Computed values

trigonal Cs$_2$Au$_5$In$_8$ (space group P3m1, trigonal) | phonons alone in PBEsol, at 300 K, with spin-orbit coupling | ρ$_{ph}$(300 K) with SOC 34.33 μΩ cm | electron MFP at 300 K, SOC included 9.1 nm
HfZrOs2 (space group Fm-3m) | phonons alone in PBEsol, at 300 K, with spin-orbit coupling | ρ$_{ph}$(300 K) with SOC 4.77 μΩ cm | electron MFP at 300 K, SOC included 53.5 nm
orthorhombic Pt$_4$Zn$_3$Ga (space group Pmmm, orthorhombic) | phonons alone in PBEsol, at 300 K, with spin-orbit coupling | ρ$_{ph}$(300 K) with SOC 5.72 μΩ cm | electron MFP at 300 K, SOC included 25.2 nm
LiCuSb (space group F-43m) | phonons alone in PBEsol, at 300 K, with spin-orbit coupling | ρ$_{ph}$(300 K) with SOC 8.41 μΩ cm | electron MFP at 300 K, SOC included 13.3 nm